alpha-cristobalite SiO₂ (101) surface carrying 4.9 × 10¹⁴ single silanols/cm², band of the O-H stretch of weakly hydrogen-bonded OH bonded to Si (the lower in wavenumber of 2 such; one mode per cell) at the reacting site before the step O-H* + SiH2I2 → O-SiH2I* + HI, 1.6 nm² per periodic cell | rev-vdW-DF2 | bond length averaged over the stretching bonds 0.981 Å